formula, theory, remark, result
LaSeF(10-10) [P63/mmc]/CuCl(110) [F-43m] junction, r²SCAN+rVV10, -, ideal work of separation 0.280 J/m^2; shortest nearest-neighbour distance across the interface 2.21 Å; interface dipole potential step ΔV -0.285 eV
"Ru(0001) [P63/mmc]/Au(111) [Fm-3m] junction, coincidence cell 4", r²SCAN+rVV10, -, ideal work of separation 3.37 J/m^2; shortest nearest-neighbour distance across the interface 2.64 Å; ΔΦ (film relative to the substrate) -0.287 eV
P-6m2 TaN(10-10) on P63/mmc PdTe(10-10), r²SCAN+rVV10, -, ideal work of separation 0.456 J/m^2; shortest nearest-neighbour distance across the interface 3.18 Å; ΔΦ (film relative to the substrate) 0.585 eV
P63/mmc Mg(10-10) on F-43m BeSe(110), r²SCAN+rVV10, this method failed a lab check: work of separation, ideal work of separation 0.649 J/m^2